{"formula": "Ge vacancy near the SiO2/strained Si0.5Ge0.5(001) interface (in-plane lattice parameter of Si)", "case": "depth in Si0.5Ge0.5 = 2.0 Å relative to interface 2, first-shell neighbours 1×Ge, 3×Si", "xc": "HSE06 hybrid DFT", "remark": "one site in one model; one charge is only metastable; the defect moves or rebonds away from this site; includes a wider rearrangement of the stack; not converged with the cell's size; this method missed its lab check; includes rebonding", "vertical level above valence band of Si0.5Ge0.5 (charge -1 to 0) [eV]": -0.16, "relaxation energy after the vertical transition (charge -1 to 0) [eV]": 1.20, "mass-weighted displacement ΔQ between the charge states (0/-1) [amu^½ Å]": 5.9}